First-principles data

Within DFT-HSE06, Cr_Hf in monoclinic hafnium dioxide (charge 0, spin 1, about C1 symmetry, nucleus: Hf with 7 O at 2.05 to 2.26 Å, 3.28 Å from the atom with the most spin) (remark: hardly checked against measurements for such a metal; the isotropic part lacks core polarization) is found to have a principal component of A(¹⁷⁷Hf) with the smallest absolute value of 5.94 MHz, a ¹⁷⁷Hf A-tensor eigenvalue of intermediate magnitude of 6.40 MHz and a ¹⁷⁷Hf principal hyperfine coupling constant (largest in magnitude) of 7.33 MHz.
Within DFT-HSE06, Ga_Hf in monoclinic HfZrO4 (hafnium zirconate) [Pc, no. 7] (polar orthorhombic phase, Hf and Zr in alternate (001) planes, charge 0, spin 1/2, about C1 symmetry, nucleus: Hf with 7 O at 2.02 to 2.36 Å, 2.36 Å from the atom with the most spin) (remark: a lower, rearranged state exists; the isotropic part lacks core polarization) is found to have a principal component of A(¹⁷⁷Hf) with the smallest absolute value of -11.6 MHz, a ¹⁷⁷Hf A-tensor eigenvalue of intermediate magnitude of -12.3 MHz and a ¹⁷⁷Hf principal hyperfine coupling constant (largest in magnitude) of -13.4 MHz.
Within DFT-HSE06, the (v_Si + v_O) complex in tetragonal HfSiO4 (hafnium orthosilicate) [I41/amd, no. 141] (charge -3, spin 1/2, about Cs symmetry, nucleus: Hf with 7 O at 2.12 to 2.27 Å, with the most spin) (remark: hardly checked against measurements for such a metal; the orbital term is left out, and may be large; the isotropic part lacks core polarization) is found to have a principal component of A(¹⁷⁷Hf) with the smallest absolute value of 258 MHz, a ¹⁷⁷Hf A-tensor eigenvalue of intermediate magnitude of 275 MHz and a ¹⁷⁷Hf principal hyperfine coupling constant (largest in magnitude) of 319 MHz.